{"compound": "low quartz (silicon(IV) oxide)", "system": "technetium substitutional on silicon (Tc_Si), M_tot = 1 μ_B at q = +2, M_tot = 2 μ_B at q = +1", "method": "HSE06", "mass-weighted displacement ΔQ between the charge states (+2/+1) [amu^½ Å]": 2.20, "largest displacement of an atom between the charge states (+2/+1) [Å]": 0.26}
{"compound": "elemental silicon-I", "system": "substitutional tin impurity complexed with a substitutional zinc impurity (Sn_Si–Zn_Si), ground-state configuration in each charge state", "method": "r²SCAN", "lowest principal value of the elastic dipole (positive if it expands the crystal) (charge -1, Fermi level at the valence band top) [eV]": 1.7, "middle principal value of the elastic dipole (positive if it expands the crystal) (charge -1, Fermi level at the valence band top) [eV]": 10.4, "highest principal value of the elastic dipole (positive if it expands the crystal) (charge -1, Fermi level at the valence band top) [eV]": 10.4}
{"compound": "free-standing (101) slab of tetragonal (P42/nmc) HfO₂ with 6 cation layers", "system": "indexed on a 3.6 × 3.6 × 5.2 Å cell, with 2 H2O taken up on each face, doped with 2 Al for Hf and 1 O vacancy per 45 Å² cell, dopants in the outermost cation layer at the face with the lower vacuum level before doping", "method": "LDA on r2SCAN+rVV10 geometries", "remark": "not checked against measurements; includes the doped film's leaving its phase", "solution energy (taking up corundum and giving off monoclinic HfO2) [eV per Al]": 0.315}
{"compound": "F-43m phase of ZnSe with Na-for-Zn substitution at 6.25% of the Zn positions (doping level 1.4×10²¹ cm⁻³)", "system": "neutral dopants arranged periodically, fixed undoped r2SCAN cell, without spin-orbit interaction", "method": "HSE06 on r2SCAN geometries", "remark": "not checked against measurements", "dopant scattering potential for holes (rms matrix element times cell volume, between states 0.78 Å⁻¹ apart and 0.21 eV from the band edge) [eV Å³]": 54}